DFT results

r2SCAN molecular dynamics predicts that one impact of a neutral 6.8 eV Xe atom on bare Pt(111) slab (incident at 30° from the normal, on a line that passes 1.73 Å from Pt at the top and 1.21 Å from Pt at the top, slab at 0 K, depths below the host's highest atom, negative above it) (remark: one trajectory, not a mean) has a potential energy change at 1.3 fs of -0.06 eV, a potential energy change at 24 fs of -0.11 eV, a potential energy change at 44.4 fs of -0.09 eV, a potential energy change at 65 fs of 0.25 eV, a potential energy change at 86.6 fs of 1.48 eV and a potential energy change at 113.4 fs of 3.89 eV. r2SCAN molecular dynamics gives one impact of a neutral 25 eV Ar atom on chlorinated monoclinic HfO2(-111), with 2.3 terminal Cl and 6.9 bridging Cl per nm² (incident along the normal, aimed at a point 0.1 Å from the highest Hf atom, on a line that passes 0.10 Å from Hf at the top and 1.27 Å from O 1.5 Å below the top, slab at 0 K, depths below the host's highest atom, negative above it) (remark: one trajectory, not a mean) a potential energy change at 138.4 fs of 9.02 eV and a potential energy change at 222.4 fs of 8.70 eV. r2SCAN molecular dynamics gives the recoil ejection of TiO from the surface of initially bare TiN(100), then modified (N replaced by 2 O: 1.4 per nm²) (kick along the outward normal to the group TiO as a whole, which has 4 Ti-N and 1 Ti-O bonds to the surface and whose Ti lies 1.65 Å below the highest atom, 0.71 nm² cell at 0 K, one trajectory after a recoil of 7.51 eV) a potential energy change at 12.66 fs of 1.10 eV, a potential energy change at 23.31 fs of 2.62 eV, a potential energy change at 39 fs of 4.34 eV, a potential energy change at 58.65 fs of 5.61 eV, a potential energy change at 86.72 fs of 6.36 eV and a potential energy change at 123.21 fs of 6.51 eV. r2SCAN molecular dynamics predicts that the recoil ejection of Cl from the surface of Si(100)-(2×1), with one H on each dimer atom, then modified (added HCl: 0.8 per nm²) (kick along the outward normal to the Cl atom, which has 1 Cl-Si bond to the surface and is outermost, 1.18 nm² cell at 0 K, one trajectory after a recoil of 5.014 eV) has a potential energy change at 10.17 fs of 0.86 eV, a potential energy change at 22.44 fs of 2.00 eV, a potential energy change at 35.64 fs of 2.88 eV, a potential energy change at 53.24 fs of 3.65 eV and a potential energy change at 77.44 fs of 4.00 eV.